At the DFT (PBEsol) level, Sn substituting for Sb in Hf6InSb (space group Pm-3) (1 in 4) shows a substitution energy of 0.13 eV.

According to rVV10, aluminum replacing titanium in CdI2-type titanium(IV) telluride (1/9 substitution) has a substitution energy of 1.48 eV.

At the r2SCAN meta-GGA level, tetragonal Au5ZnSb (space group P4/mmm, No. 123) shows a calculated band gap of 0.00 eV.

At the DFT (PBEsol) level, orthorhombic RuSbP(010) surface (space group Pmn21, No. 31) (11.1 Å slab) shows a work function of 4.42 eV.

At the HSE06 hybrid DFT level, the (11-20) surface of RuCo2Ni (space group P-6m2) (6.4 Å film) (remark: doubtful: the run may have ended in a false, metastable or unconverged electronic or spin state) shows a work function of 4.32 eV.

At the PBEsol+DMFT level, hexagonal Ta2Ti (space group P63/mmc, No. 194) shows a largest lasting moment of a d shell in the paramagnet of 0.200 μB, a largest instantaneous moment of a d shell of 1.615 μB and a mass enhancement of the quasiparticles of 1.093.

At the r2SCAN meta-GGA level, gallium replacing silicon in cubic LaRhSi (space group P213, No. 198) (1/8 substitution) shows a substitution energy of 0.84 eV.

According to r2SCAN meta-GGA, a neutral interstitial hydrogen atom in rhombohedral CdZn5S6 (space group R3, No. 146) (24-atom supercell) has a net spin moment of the cell of 1 μB and a largest spin moment on one atom of 0.171 μB.

At the r2SCAN meta-GGA level, Cs2TaBr2I4 (space group C2/m) (remark: doubtful: it includes the strain energy of another functional's geometry) shows a formation energy of -1.38 eV/atom.

At the DFT (PBEsol) level, monoclinic Au2Cu8Ge (space group C2/m, No. 12) shows a density of states within about 0.4 eV of the Fermi level of 0.319 states/eV per atom, a shear modulus (Hill average) of 37.86 GPa, a Young's modulus (Hill average) of 104.7 GPa, a Poisson's ratio (Hill average) of 0.383, a longitudinal speed of sound in a polycrystal of 4.258 km/s and a transverse speed of sound in a polycrystal of 1.857 km/s.

At the DFT-LDA level, monoclinic Sc4FeGa (space group C2/c, No. 15) shows a density of states within about 0.4 eV of the Fermi level of 1.001 states/eV per atom.

At the DFT (PBEsol) level, monoclinic Rh4NiZn(010) surface (space group C2/m, No. 12) (11.8 Å slab) shows a surface energy of 2.83 J/m2.

At the HSEsol+SOC level, tetragonal Zr2AuAg(110) surface (space group P4/mmm, No. 123) (6.5 Å slab) shows a work function of 3.82 eV.

According to PET-OMat-S (machine-learned potential), neutral titanium on the aluminum site in tetragonal TiAlN (space group I-4m2, No. 119) (30-atom supercell, referenced to the pure elements) has a formation energy of -1.58 eV.

At the r2SCAN+SOC level, cadmium replacing copper (next to 2 Co, 6 Cu and 6 Ti) in tetragonal Ti4CoCu3 (space group P4mm, No. 99) (1/12 substitution) shows a density of states within about 0.4 eV of the Fermi level of 0.830 states/eV per atom.

According to r2SCAN meta-GGA, monoclinic VNi2 (space group C2/m, No. 12) has a density of states within about 0.4 eV of the Fermi level of 0.825 states/eV per atom.

At the HSE12s level, monoclinic FeIr5(010) surface (space group Cm, No. 8) (8.1 Å slab) shows a magnetic moment of 0.78 μB/atom.

According to MGGAC, a neutral missing nickel atom in trigonal Ca3Ni2Zn2Sb4 (space group P-3m1, No. 164) (33-atom supercell) has a density of states within about 0.4 eV of the Fermi level of 0.453 states/eV per atom, a spin polarisation near the Fermi level of -28.87 %, a net spin moment of the cell of 1.986 μB and a largest spin moment on one atom of 0.352 μB.

According to DFT (PBEsol), yttrium replacing scandium (site 2 of 3) in monoclinic scandium(III) oxide (1/18 substitution) has a substitution energy of 0.09 eV.

According to DFT (PBEsol), hexagonal Nb2CN (space group P-6m2, No. 187) has a volume of 10.7 Å³/atom.

According to DFT (PBEsol), the (001) surface of RhPt8Al2 (space group C2/m) (11.8 Å film) has a calculated band gap of 0.00 eV.

At the r2SCAN meta-GGA level, rhombohedral PdRuF6 (space group R-3, No. 148) shows a lattice constant a of 5.030 Å and a lattice constant c of 14.19 Å.

According to r2SCAN+D3(BJ)-ATM, trigonal Ta6S11Br (space group P31m, No. 157) (close dopant pair) (remark: doubtful: the cells may differ in a second way, such as a distortion that only some of them made, so their differences needn't come from the stated change) has an interaction energy of the pair (negative for attraction) of 0.098 eV.

According to DFT-LDA, tetragonal Co2ZnSi(110) surface (space group P4/mmm, No. 123) (15.2 Å slab) (remark: doubtful: it includes the strain energy of another functional's geometry) has a surface energy of 2.31 J/m2.

According to r2SCAN meta-GGA, a neutral interstitial carbon atom in tetragonal TaNi (space group P4/mmm, No. 123) (32-atom supercell, Ni-rich conditions) has a formation energy of 0.16 eV.

At the DFT-LDA level, a 2D sheet of monoclinic AgGaP2S6 (space group C2, No. 5) (1 monolayer) shows an electron effective mass of 0.39 m_e.

According to PBEsol+DMFT, hexagonal ZrFe3Ge2 (space group P63/mmc, No. 194) has a largest lasting moment of a d shell in the paramagnet of 2.450 μB and a largest instantaneous moment of a d shell of 2.685 μB.

At the HSE06 hybrid DFT level, orthorhombic BaMgH4 (space group Cmcm, No. 63) shows a calculated smallest direct gap of 3.596 eV.

At the r2SCAN meta-GGA level, Eu2PI (space group R-3m) shows a density of states within about 0.2 eV of the Fermi level of 2.703 states/eV per atom, a mean Fermi velocity of 0.279 10⁵ m/s, a spin polarisation near the Fermi level of 99.91 % and a largest spin moment on one atom of 6.873 μB.

At the r2SCAN+D3(BJ) level, a 2D sheet of monoclinic VPt2SSe5 (space group Cm, No. 8) (2 monolayers) (remark: doubtful) shows an electron affinity of 5.16 eV.

According to HSE06 hybrid DFT, V10Mo (space group C2/m) (remark: doubtful: it includes the strain energy of another functional's geometry) has a formation energy of -0.03 eV/atom.

At the MACE-MPA-0 (machine-learned potential) level, TaNbRu3 (space group Cmcm) shows a transverse speed of sound in a polycrystal of 2.069 km/s and an elastic Debye temperature of 276.9 K.